Computed values

Ca/Ta co-doped rocksalt AlN with 4.17% Ca and 2.08% Ta on the cation sites, relaxed lattice parameters and positions (zero stress), one Al$_{45}$Ca$_2$TaN$_{48}$ SQS, no configurational averaging; DFT (r2SCAN) (remark: not checked against measurements); cell parameter a: 4.092 angstrom
substitutional Cu on the Si site 2.3 Å below the Mo/Si-terminated (110) surface of tetragonal MoSi$_2$; RPBE on rescaled rev-vdW-DF2 geometries (remark: the same calculation in rev-vdW-DF2 missed its lab check on pure metals; reference state: run without spin, though it may be magnetic); solute segregation energy (zero at the corresponding site 4.5 Å deep, negative where this site is more stable): 0.00 eV
aqueous cleavage of the Si-H bond of Si(OSiH3)(SiH3)(OH)-H (a cluster model of silicon with oxygen) by F⁻, explicit solvation by 3 further H2O, 1 mol dm⁻³ etchant, by an associative mechanism; r²SCAN-D4/SMD//B3LYP-D4 (remark: this method missed its lab check; the change with temperature is unreliable); lg(k/s⁻¹) per bond from Eyring theory at 80 °C and c(etchant) = 1 mol/L: 4.1
tetragonal (P42/nmc) Hf0.5Zr0.5O2 with Ce on 6.25% of the cation sites, clamped to the polar phase's (001) plane at 0% biaxial strain, in its own lowest orientation, one quasi-random Hf15Zr15Ce2O64 cell; r²SCAN+rVV10; Z*(Ce), mean: 5.38 e; Z*(Hf), mean: 5.33 e; Z*(Zr), mean: 5.41 e; Z*(O), mean: -2.69 e
the reaction SiBrCl2* → SiCl2* + Br* on Si/Ti-terminated C54-TiSi2(131) (axes a < b < c); rev-vdW-DF2; length of the breaking Si-Br bond in the transition state: 2.90 angstrom; ν$_{imag}$ of the transition state (magnitude, slab frozen): 76 cm-1; Q$_{ads}$^TS (Bader, net): -0.87 e; ΔZPE‡ (forward): -0.01 eV
C at the Σ7 (0001) twist grain boundary in hcp Ru, interstitial, 0.75 solute atoms per nm²; PBEsol + Landauer transport (remark: the same calculation in r2SCAN missed its lab check on pure metals' clean boundaries; the solute changed the boundary's structure; may not be converged); added area-specific resistance vs. the undoped boundary: -0.022 fΩ m²; ASR (area-specific resistance): 0.603 fΩ m²; R̄: 50.3 %; areal Landauer conductance: 0.8336 ×10¹⁵ S/m²
gaseous AsO(OH), name: hydroxooxoarsenic; PBE0-D3(BJ)//ωB97X-D3(BJ) (remark: not checked against measurements); vertical ionisation energy (VIE): 10.68 eV; adiabatic IP: 10.42 eV; vertical EA: 0.70 eV; electron affinity (adiabatic): 0.98 eV; VDE (anion): 1.17 eV
(100)-oriented 180° domain boundary in polar orthorhombic HfO$_2$, space group Pca2_1, ε$_{biaxial}$ = +2% in the plane perpendicular to the polar axis, tetragonal pattern preserved, polar layers in register; r²SCAN+rVV10 (remark: not checked against measurements); E$_{DW}$: 219.3 mJ/m²; E$_b$ for whole-wall migration by one step, oxygen staying within its cation tetrahedron: 127.6 mJ/m²; polarisation change across the wall, with oxygen remaining in its cation tetrahedron: 93.4 μC/cm2; lattice expansion perpendicular to the wall plane: 6 pm
Ga(CH3)3 adsorbed on the clean GaN(10$\bar{1}$0) surface, coverage 1.01 per nm², reacted: split into GaCH3 (on Ga and N) and 2 × CH3 (on Ga), 2 Ga-C bonds opened; r²SCAN+rVV10 (remark: not checked against measurements; other products may be lower); reactive adsorption energy relative to the gas-phase molecule (negative = exothermic): -2.71 eV
gas-phase reaction MoO2Cl2(OMe2) → MoO2Cl2 + Me2O; a collision-limit estimate on ωB97M-V//PBE0-D3(BJ) (remark: not checked against measurements); log10 k$_∞$ (s⁻¹), upper bound, 200 °C: 12.8
N(CH$_3$)$_2$ transfer from adsorbed AlH$_2$(N(CH$_3$)$_2$) to the W(110) surface (leaving adsorbed AlH$_2$); rev-vdW-DF2 (remark: this method puts whole depositions too far uphill); reaction energy for separately adsorbed reactants and products: 0.01 eV
Ga$_2$O$_3$ (amorphous), O atom (bonded to 3 Ga; 3.95 Å from the defect) at interstitial H (charge -1; as a hydroxyl; nearest metals Ga at 2.4 Å, Ga at 2.7 Å, Ga at 3.6 Å, Ga at 3.7 Å and Ga at 3.7 Å); DFT (r2SCAN) (remark: not checked against measurements; a learned potential made the glass; metals trap two of the electrons, and in HSE06 such forms are almost never as stable as charge +1; without the cell's charged background, about 0.2 eV higher per unit of positive charge; with the core hole its sign may differ); initial-state O 1s core-level shift (CLS) from the mean O binding energy in the defect-free film: 0.60 eV; initial-state oxygen 1s core-electron binding energy minus that of the same atom without the defect: 0.01 eV
amorphous In-Ga-Zn oxide (In:Ga:Zn = 1:1:4), O atom (bonded to 1 Ga and 2 Zn; 3.20 Å from the defect) at an O vacancy (charge +2; the missing O was bonded to 2 In and 2 Zn; nearest metals Zn at 2.4 Å, In at 2.4 Å, In at 2.4 Å, Zn at 2.9 Å and Zn at 3.4 Å); LAK on r²SCAN geometries (remark: such values missed their lab check; a learned potential made the glass; the sign means little, as η is near 1); C_Q (e²qQ/h) of ¹⁷O: -2.88 MHz
α-quartz silica, interstitial N (N$_\text{i}$), defect charge of -1; DFT (r2SCAN); Q_O (Bader, single atom at r = 0.7 Å from the defect centre): -0.92 e; Q_Si (Bader, single atom at r = 2.0 Å from the defect centre): 3.19 e; Q_Si (Bader, single atom at r = 2.1 Å from the defect centre): 3.19 e; Q_Si (Bader, single atom at r = 2.3 Å from the defect centre): 3.24 e; Q_O (Bader, single atom at r = 2.6 Å from the defect centre): -1.62 e; Q_O (Bader, single atom at r = 2.7 Å from the defect centre): -1.62 e
InCl$_3$ adsorbate on a clean bixbyite In$_2$O$_3$(111) slab, intact molecule, surface coverage 0.56 nm^-2; r²SCAN+rVV10 (remark: not checked against measurements; counts from the monomer, though the vapour can be largely dimers); E$_{ad}$ (negative values indicate attraction to the surface): -2.79 eV
perovskite SrHfO3 with 6 Ca for Sr in 8 formula units, one quasi-random cell, stress-free, space group P21/m; r²SCAN+rVV10 (remark: not checked against measurements); maximum deviation of oxygen from its ideal crystallographic position: 0.62 angstrom
hydrogenated amorphous silicon, with 10% H (modelled as H12Si108), reaction Si-H + H2O → Si-OH + H2 of one molecule with one Si-H bond, at one 1.5 Å bond picked as typical, with the attacked Si bonded to 2 H and 2 Si, and the leaving H to 1 Si; PBE0-D3(BJ) on r²SCAN+rVV10 geometries (remark: not checked against measurements; a learned potential made the glass; some cells of the glass have a lower form); energy of the pre-reaction complex relative to the gas-phase molecule and the bare glass: 0.00 eV
gas-phase reaction InCp + NH3 → In(NH2) + CpH; ωB97M(2)//PBE0-D3(BJ) (remark: not checked against measurements); enthalpy of reaction at 298 K: 123.0 kJ/mol
amorphous Al2O3 with 7.2 OH per nm², reaction Si(nBu)(OH)3 → C4H11O3Si* + H* (by O-H scission; Si(nBu)(OH)3 = butyltrihydroxysilane), 1.11 nm² cell, gas at 10 Pa; transition-state theory on r²SCAN+rVV10 (remark: this method missed its lab check on sticking probabilities; crowded by its periodic images; one patch of a glass that a learned potential made; the slab has a lower form); log₁₀ of the Arrhenius prefactor for the surface reaction starting from the adsorbed state, in s⁻¹, at 250 °C: 13.8; log10(k/s⁻¹) from the adsorbed state at 250 °C: 8.8
interstitial H near the interface of SiO2 on 4H-SiC(1-100), 2.0 Å into the 4H-SiC from interface 1, bonded to 1 C + 1 Si at charge +1, bonded to 1 C at charge -1, Fermi level at the VBM of 4H-SiC, against H2 molecules; DFT (r2SCAN) (remark: one site in one model; not checked against measurements); formation energy, charge state +1: 0.70 eV; formation energy, charge state 0: 2.12 eV; formation energy, charge state -1: 3.30 eV
wurtzite-type GaN with zinc substituted on 12.5% and hafnium on 12.5% of the cation sites, no applied stress, one SQS realization with cell contents Ga$_{36}$Zn$_6$Hf$_6$N$_{48}$, uniformly poled (one domain); r²SCAN+rVV10 (remark: not checked against measurements); e33: 1.47 C m⁻²; e31: -0.57 C m⁻²; e15: -0.28 C m⁻²; e31,f piezoelectric coefficient of a substrate-clamped film: -1.15 C m⁻²
the gas-phase dissociative ionization e⁻ + ZrH(NHMe)3 → Zr(NHMe)3 + H⁺ + 2 e⁻; PBE0-D3(BJ)//ωB97X-D3(BJ) (remark: not checked against measurements); reaction threshold energy from thermochemistry at 0 K: 16.64 eV
a-Al$_2$O$_3$/a-SiO$_2$ stack, O atom (bonded to 1 H at 0.98 Å, 1 Si at 1.67 Å and 1 Al at 1.95 Å; bonded to the added H; 1.0 Å into the amorphous Al2O3 from the interface) at an O vacancy with added H (charge +3; 1.9 Å into the amorphous Al2O3 from the interface) in a stack; HSE06 ΔSCF (remark: atoms' shifts narrowly missed their lab check; one small model of the interface; includes a wider rearrangement of the stack; atoms move off their sites; the passivant doesn't stay bonded at the defect); oxygen 1s binding energy minus its average over the interior of the amorphous Al$_2$O$_3$ lacking the defect: 3.51 eV
amorphous In-Ga-Zn-O (In:Ga:Zn = 1:1:2), O atom (bonded to 4 Zn; 2.70 Å from the defect) at interstitial H (charge -1; as H on metal; nearest metals Zn at 1.7 Å, In at 2.1 Å, Zn at 2.3 Å, Ga at 2.6 Å and In at 3.2 Å); LAK on r²SCAN geometries (remark: such values missed their lab check; a learned potential made the glass; usually not the lowest form at this charge); C_Q (e²qQ/h) of ¹⁷O: -2.21 MHz
amorphous In-Ga-Zn oxide (In:Ga:Zn = 2:3:1), Ga atom (neighbours O at 1.87, 1.89, 1.92 and 2.00 Å; H at 1.68 Å; nearest metal Ga at 2.94 Å; 1.68 Å from the defect) at an O vacancy holding two H (charge +2; as one H on metal and a hydroxyl; the missing O was bonded to 1 In and 2 Ga; nearest metals Ga at 2.0 Å, In at 2.0 Å, Ga at 2.5 Å, Zn at 3.5 Å and Ga at 3.5 Å); LAK on r²SCAN geometries (remark: such values missed their lab check; a learned potential made the glass); ⁷¹Ga quadrupole coupling constant (C_Q): 16.0 MHz; EFG asymmetry parameter η: 0.53
the reaction SiH2Cl2* → SiH2Cl* + Cl* on Co/Si-terminated CoSi(100) precovered with 20.5 Co per nm², 1.17 nm² cell; rev-vdW-DF2 (remark: this method missed its lab check on clean surfaces' barriers; it may split as it lands; the saddle is mainly another motion than the bond's breaking; further bonds break past the saddle); energy barrier for the surface reaction from the adsorbed initial state: 0.09 eV
Dy-doped polar orthorhombic ZrO$_2$ (Pca2₁) with Dy on 6.25% of cation sites and charge-compensating vacancies on 1.56% of O sites, zero stress, single Zr$_{30}$Dy$_2$O$_{63}$ SQS, homogeneous polarization switching via the tetragonal phase; DFT (r2SCAN) (remark: not checked against measurements); ferroelectric switching barrier: 31.5 meV per formula unit; relative energy of the reversed state (initial state = 0, dopants not redistributed): 15.3 meV per formula unit; c-axis spontaneous polarization, half the polarization change on switching: 46.2 μC/cm2
In-Ga-O in the amorphous phase (In:Ga at. ratio 1:1), In atom (bonded to 5 O and 1 H; to 5 O without the defect; 1.85 Å from the defect) at an O vacancy holding one H (charge +1; as H on metal; the missing O was bonded to 2 In and 1 Ga; nearest metals In at 1.8 Å, In at 2.0 Å, Ga at 2.8 Å, In at 3.6 Å and Ga at 3.7 Å); DFT (r2SCAN) (remark: such values missed their lab check, which had only other elements; a learned potential made the glass; includes a lasting rearrangement of the glass); ¹¹⁵In quadrupole coupling C_Q (eQV_zz/h): -239 MHz; EFG asymmetry parameter η: 0.89
Br on S's site in free-standing monolayer 1T-PtS2; hybrid DFT (HSE06) (remark: the spin is unsure; such sites, shapes and spins missed their lab check); total spin magnetisation (q = -1): 2 Bohr magnetons
Ta$_2$Se (No. 129), crystal structure from r2SCAN; DFT-PBEsol (remark: without dispersion, so weakly bound layers or chains may lie too far apart); ρ₀λ product along a (constant mean free path approximation): 18.8 ×10⁻¹⁶ Ω m²; ρ₀λ product along c (constant mean free path approximation): 33.2 ×10⁻¹⁶ Ω m²; ρλ product (constant mean free path, from the direction-averaged conductivity): 22.0 ×10⁻¹⁶ Ω m²
bare Cu(111), bis(ethylcyclopentadienyl)ruthenium adsorbed on a full inhibitor layer of acetylacetone (enol) (bound by Hacac → C5H7O2* + ½ H2; 2.7 per nm²), less one molecule per cell,, 1.48 nm² cell; transition-state theory on r²SCAN+rVV10 (remark: not checked against measurements; the inhibitors move aside, over an unknown barrier; with estimated vibrations); Arrhenius E$_a$ for molecular desorption at 250 °C: 0.92 eV; log10 of the attempt frequency for molecular desorption in s⁻¹ at 250 °C: 18.2; log10(k$_{des}$/s⁻¹) for molecular desorption at 150 °C: 7.2; log10(k$_{des}$/s⁻¹) for molecular desorption at 250 °C: 9.3; log10(k$_{des}$/s⁻¹) for molecular desorption at 350 °C: 10.8
the aqueous oxidation of the Ge-H bond of Ge(SiH3)2F-H (a cluster model of SiGe) by H2O2, 3 further explicit waters, etchant at 1 mol/L, multistep oxidation; B3LYP-D4/C-PCM (remark: this method missed its lab check; ωB97M-V's barriers for Ge and SiGe are far above those from measured etch rates); ΔG at 25 °C from the lower to the upper of the two points defining the ωB97M-V barrier: 126.6 kJ/mol